First-principles data

Task: estimate the ωB97X-D3(BJ) result for the gas-phase ligand exchange ScCl3 + BBr3 → ScBrCl2 + BBr2Cl.
Answer: d(Sc–Br) of the new bond in the first product 2.42 Å, Sc-Br Mayer BO (bond formed, product 1) 1.09, Hirshfeld atomic charge of scandium in product 1 0.66 e, r_B–Cl (new bond in product 2) 1.73 Å, Mayer bond order (MBO) of the newly formed B–Cl bond in the second product 1.36 and partial atomic charge of boron in the second product (Hirshfeld method) 0.11 e